crystal & case & method & remark & result \\
\hline
substitutional Cl on the Al site at the Σ5(310)[001] symmetric tilt grain boundary of CsCl-type RuAl & GB solute coverage = 3.55 atoms nm⁻² & PBEsol + Landauer transport & the same calculation in r2SCAN missed its lab check on pure metals' clean boundaries; the functionals differ widely on the added resistance & added area-specific resistance vs. the undoped boundary 0.040 fΩ m²; specific resistance 2.27 fΩ m²; R̄ 74.9 %; area-normalised Landauer conductance, G/A 0.3294 ×10¹⁵ S/m² \\
Ni substituting for Al at the Σ3 (111)[1-10] symmetric tilt grain boundary in CsCl-type NiAl & GB solute coverage = 1.76 atoms nm⁻² & PBEsol + Landauer transport & the same calculation in r2SCAN missed its lab check on pure metals' clean boundaries; may not be converged & added area-specific resistance vs. the undoped boundary 0.228 fΩ m²; specific resistance 0.907 fΩ m²; R̄ 49.5 %; area-normalised Landauer conductance, G/A 0.5461 ×10¹⁵ S/m² \\
S at the Σ17 (410)[001] symmetric tilt grain boundary in fcc Cu & replacing Cu, 3.79 solute atoms per nm² & PBEsol + Landauer transport & the same calculation in r2SCAN missed its lab check on pure metals' clean boundaries; may not be converged & added area-specific resistance vs. the undoped boundary 0.474 fΩ m²; specific resistance 0.602 fΩ m²; R̄ 40.7 %; area-normalised Landauer conductance, G/A 0.6757 ×10¹⁵ S/m² \\
tungsten at the Σ5 [001](210) symmetrical tilt grain boundary in fcc rhodium & replacing Rh, 1.24 solute atoms per nm² & r2SCAN + Landauer transport & this method missed its lab check on pure metals' clean boundaries; may not be converged & added area-specific resistance vs. the undoped boundary 0.053 fΩ m²; specific resistance 0.362 fΩ m²; R̄ 46.0 %; area-normalised Landauer conductance, G/A 1.272 ×10¹⁵ S/m² \\
Cl at the Σ3 (112)[1-10] symmetric tilt grain boundary in fcc Ir & substituting for Ir, 5.52 solute atoms per nm² & PBEsol with spin–orbit coupling + Landauer transport & the same calculation in r2SCAN missed its lab check on pure metals' clean boundaries; may not be converged & added area-specific resistance vs. the undoped boundary 0.239 fΩ m²; specific resistance 0.841 fΩ m²; R̄ 61.5 %; area-normalised Landauer conductance, G/A 0.7318 ×10¹⁵ S/m² \\
interstitial O at the asymmetric 53° grain boundary (12 -10 -2 3)/(-4 -6 10 13) in hcp Ru & site ranked 12 of 161 from the most stable by a learned potential, 0.77 solute atoms per nm² & PBEsol + Landauer transport & the same calculation in r2SCAN missed its lab check on pure metals' clean boundaries; it moved off that site as it relaxed & added area-specific resistance vs. the undoped boundary 0.013 fΩ m²; specific resistance 0.800 fΩ m²; mean grain-boundary reflection probability for electrons from the (12 -10 -2 3) grain 52.2 %; mean grain-boundary reflection probability for electrons from the (-4 -6 10 13) grain 59.4 %; area-normalised Landauer conductance, G/A 0.6974 ×10¹⁵ S/m² \\
Co substituting for Cu at the (112)[1-10] symmetric tilt grain boundary in θ-CuAl$_{2}$ & GB solute coverage = 1.21 atoms nm⁻² & LAK + Landauer transport & the same calculation in r2SCAN missed its lab check on pure metals' clean boundaries; may include another fault beside the boundary; a lower structure may exist; may not be converged & added area-specific resistance vs. the undoped boundary 0.073 fΩ m²; specific resistance 0.685 fΩ m²; R̄ 40.0 %; area-normalised Landauer conductance, G/A 0.5842 ×10¹⁵ S/m² \\
Cl at the Σ17 (530)[001] symmetric tilt grain boundary in bcc Mo & substituting for Mo, 3.46 solute atoms per nm² & r2SCAN + Landauer transport & this method missed its lab check on pure metals' clean boundaries; the solute changed the boundary's structure; may not be converged & added area-specific resistance vs. the undoped boundary 0.43 fΩ m²; specific resistance 1.29 fΩ m²; R̄ 60.7 %; area-normalised Landauer conductance, G/A 0.4707 ×10¹⁵ S/m² \\
Cl_Ni substitutional defect at the (011) twin boundary of MnP-type NiSi & GB solute coverage = 3.01 atoms nm⁻² & PBEsol + Landauer transport & the same calculation in r2SCAN missed its lab check on pure metals' clean boundaries; may not be converged & added area-specific resistance vs. the undoped boundary 0.69 fΩ m²; specific resistance 2.47 fΩ m²; R̄ 58.5 %; area-normalised Landauer conductance, G/A 0.2369 ×10¹⁵ S/m² \\
carbon as an interstitial impurity at the asymmetric 35.4° Σ27 boundary (1 -4 1)∥(-11 -4 5) of bcc tungsten & site 1 of 77, sorted from most to least stable with an ML potential, 0.78 solute atoms nm⁻² & r2SCAN + Landauer transport & this method missed its lab check on pure metals' clean boundaries; the solute changed the boundary's structure & added area-specific resistance vs. the undoped boundary 0.087 fΩ m²; specific resistance 1.54 fΩ m²; average probability that an electron coming from the (1 -4 1) grain is reflected 57.4 %; average probability that an electron coming from the (-11 -4 5) grain is reflected 56.3 %; area-normalised Landauer conductance, G/A 0.3694 ×10¹⁵ S/m² \\
Ti substituting for Si at the Σ11 (113)[1-10] symmetric tilt grain boundary in fluorite CoSi2 & 1.07 solute atoms per nm² & LAK + Landauer transport & the same calculation in r2SCAN missed its lab check on pure metals' clean boundaries; may not be converged & added area-specific resistance vs. the undoped boundary 0.29 fΩ m²; specific resistance 2.35 fΩ m²; R̄ 65.1 %; area-normalised Landauer conductance, G/A 0.2770 ×10¹⁵ S/m² \\
Ni substituting for Si at the (011) twin boundary in C54 TiSi2 & 3.53 solute atoms per nm², with a the shortest axis and c the longest & r2SCAN + Landauer transport & this method missed its lab check on pure metals' clean boundaries; may not be converged & added area-specific resistance vs. the undoped boundary 1.13 fΩ m²; specific resistance 1.96 fΩ m²; R̄ 54.4 %; area-normalised Landauer conductance, G/A 0.2784 ×10¹⁵ S/m² \\
Si substituting for Al at the Σ5 (310)[001] symmetric tilt grain boundary in L12 Al3Sc & 1.89 solute atoms per nm² & PBEsol + Landauer transport & the same calculation in r2SCAN missed its lab check on pure metals' clean boundaries; may not be converged & added area-specific resistance vs. the undoped boundary -0.040 fΩ m²; specific resistance 1.72 fΩ m²; R̄ 50.0 %; area-normalised Landauer conductance, G/A 0.2907 ×10¹⁵ S/m² \\
H-decorated Σ11 (113)[1-10] STGB of FCC Al & interstitial solute, N/A = 1.08 nm⁻² & r2SCAN + Landauer transport & this method missed its lab check on pure metals' clean boundaries; may not be converged & added area-specific resistance vs. the undoped boundary 0.012 fΩ m²; specific resistance 0.358 fΩ m²; R̄ 34.0 %; area-normalised Landauer conductance, G/A 0.9480 ×10¹⁵ S/m² \\